{"compound": "rhombohedral BiGdO3", "space_group": "R-3", "method": "r2SCAN", "largest atomic moment [μB]": 6.85, "magnetisation [T]": 0.00, "lead of parallel spins over the best other order [meV per magnetic atom]": -3}
{"compound": "orthorhombic Sn2MnY", "space_group": "Pbam", "method": "r2SCAN", "largest atomic moment [μB]": 3.95, "magnetisation [T]": 0.47, "size of the spin polarisation at Fermi level [%]": 9, "lead of parallel spins over the best other order [meV per magnetic atom]": 5.7}
{"compound": "orthorhombic NiSm2BaO5", "space_group": "Immm", "method": "r2SCAN+U", "remark": "4f moments left out", "largest atomic moment [μB]": 1.61, "magnetisation [T]": 0.00, "lead of parallel spins over the best other order [meV per magnetic atom]": -54}
{"compound": "LiCo4As12", "space_group": "Im-3", "method": "r2SCAN", "remark": "the magnetic order is undecided", "largest atomic moment [μB]": 0.16, "magnetisation [T]": 0.027, "size of the spin polarisation at Fermi level [%]": 29, "lead of parallel spins over the best other order [meV per magnetic atom]": 1}